{"formula": "otherwise H-covered Si(001) with a (2×1) reconstruction", "case": "reaction SiH2Cl2(g) → SiH2Cl* + Cl* (dissociative adsorption) at the two atoms of one dimer (bare Si and bare Si), A = 2.36 nm² per surface cell", "xc": "transition-state theory on r2SCAN+rVV10", "remark": "this method missed its lab check on barriers", "common logarithm of the rate constant in s⁻¹ for the adsorbed reactant to cross the barrier at 800 °C": 11.6, "common logarithm of the rate constant in s⁻¹ for the adsorbed reactant to cross the barrier at 1000 °C": 11.7}
{"formula": "dissociative electron ionisation of isolated Mo(PF3)2 (products: Mo(PF3), PF3⁺, 2 e⁻)", "xc": "PBE0-D3(BJ)//ωB97X-D3(BJ)", "remark": "not checked against measurements; a ground state's spin is unsure", "thermochemical threshold Eth(0 K) [eV]": 12.75}
{"formula": "B substituting for one Rh atom at a depth of 2.2 Å in Rh(111)", "case": "B moves off-site on relaxation", "xc": "rev-vdW-DF2", "remark": "this method missed its lab check on pure metals", "B-on-Rh defect formation energy E_f (chemical potentials: gas-phase BH3 − 3/2 H2 for B, elemental solid for Rh) [eV]": -0.30, "segregation energy ΔE_seg referenced to a like site 4.3 Å beneath the surface (negative values favour this site) [eV]": -0.54}
{"formula": "gas-phase reaction InEtCl2 → InCl2 + Et", "xc": "r2SCAN-D4//PBE0-D3(BJ)", "remark": "not checked against measurements", "bond dissociation enthalpy at 298 K [kJ mol⁻¹]": 216.1}
{"formula": "polar Pca2₁ phase of ZrO2 with 6.25 cat.% Ti", "case": "(111) film, -1% biaxial strain, one Zr30Ti2O64 SQS", "xc": "DFT-LDA", "remark": "not checked against measurements", "unit-cell edge length a [Å]": 5.179, "unit-cell dimension along the b axis [Å]": 4.974, "unit-cell parameter c [Å]": 4.994}
{"formula": "α-cristobalite SiO2(101) with 4.9 single silanols per nm²", "case": "etch step (*O)3SiF + HF(g) + H2O(g) → (*O)2SiF2 + *OH + H2O(g) (HF breaking the Si-O back bond, with H2O as the proton's relay), 1.63 nm² cell", "xc": "transition-state theory on ωB97M-V//r2SCAN+rVV10 with a CCSD(T) cluster correction", "remark": "r2SCAN+rVV10 missed its lab check on barriers; a lower path may exist; the products lie above the transition state", "lg(k/s⁻¹) at 25 °C, reactant already adsorbed": -12.6, "lg(k/s⁻¹) at 250 °C, reactant already adsorbed": -2.4, "lg(k/s⁻¹) at 600 °C, reactant already adsorbed": 3.0}
{"formula": "reaction vtms* → Si(CH3)2(CHCH2)* + CH3* on Al-terminated θ-CuAl2(001)", "case": "vtms: vinyltrimethylsilane, SiC5H12", "xc": "rev-vdW-DF2", "Si–C distance in the transition state, breaking bond [Å]": 2.76, "magnitude of the TS imaginary frequency with the slab atoms held fixed [cm^-1]": 92, "net Bader charge of the adsorbate at the transition state [e]": -1.46, "ZPE difference between transition state and initial state [eV]": -0.06}
{"formula": "WCl6 adsorbed on hydroxylated monoclinic HfO2(-111), with 2.3 terminal OH and 2.3 bridging OH per nm²", "case": "coverage 0.76 per nm², reacted: split into WCl5 (on Hf and O) and Cl (on Hf), 1 W-Cl bond opened", "xc": "ωB97M-V//r2SCAN+rVV10", "remark": "not checked against measurements; other products may be lower", "energy of reactive adsorption from the gas phase, negative for exothermic adsorption [eV]": -3.48}
{"formula": "Si dangling bond (backed by two Si and one Ge) with added Cl near the interface of HfO2/SiO2 on Si0.75Ge0.25(001) strained to Si", "case": "0.5 Å below interface 1 on the Si0.75Ge0.25 side, top SiO2/Si0.75Ge0.25(001) interface", "xc": "HISS", "remark": "one site in one model; the site was built around H, so may be tight; a lower structure may be missing; not checked against measurements", "energy change upon passivation, with atoms supplied by or released as Cl2 molecules and the Fermi energy at the center of the Si0.75Ge0.25 bandgap (negative when exothermic) [eV]": -2.87, "passivation reaction energy (negative if exothermic) from HCl, releasing 1/2 H2 (Fermi level at mid-gap of Si0.75Ge0.25) [eV]": -1.85}
{"formula": "reaction cyclo[CCCHCHCHCH]* → CCHCHCHCHC* on Ru/Si-terminated CsCl-type RuSi(110)", "xc": "rev-vdW-DF2", "remark": "this method missed its lab check", "energy barrier for the surface reaction from the adsorbed initial state [eV]": 1.14}
{"formula": "Ga2In≡As• dangling-bond center near the Al2O3/In0.5Ga0.5As(110) interface", "case": "0.6 Å below interface 1 on the In0.5Ga0.5As side, top Al2O3/In0.5Ga0.5As(110) interface", "xc": "hybrid DFT (HSE06)", "remark": "one site in one model; the defect moves or rebonds away from this site; this method failed its lab check on Si and SiC", "thermodynamic charge-state transition energy (0/-1) from the valence band top of In0.5Ga0.5As [eV]": 0.00}
{"formula": "NO adsorbed on the Al/Rh termination of RhAl(110)", "xc": "optB88-vdW//rev-vdW-DF2", "remark": "the same calculation in rev-vdW-DF2 missed its lab check on binding energies", "ΔG_ads (harmonic approximation, 200 °C, 10 Pa) [eV]": -0.45, "ΔG_ads (harmonic approximation, 300 °C, 10 Pa) [eV]": -0.21, "ΔG_ads (harmonic approximation, 400 °C, 10 Pa) [eV]": 0.03}